monoclinic Ac4 H4 S1 Se2 Te1 (space group C2/m) / HSE06 hybrid DFT / mass density 7.645 g/cm^3 / avg. NN distance r<sub>NN</sub> 2.709 Å / cell parameter a 18.26 Å / length of lattice vector b 4.287 Å / unit cell dimension c 7.466 Å / conventional unit cell angle β 113.9 °
Nb3VMo2Al2 (space group C2) / r2SCAN meta-GGA / mass density 7.451 g/cm^3 / avg. NN distance r<sub>NN</sub> 2.581 Å / cell parameter a 7.130 Å / length of lattice vector b 7.178 Å / unit cell dimension c 5.012 Å / conventional unit cell angle β 90.39 °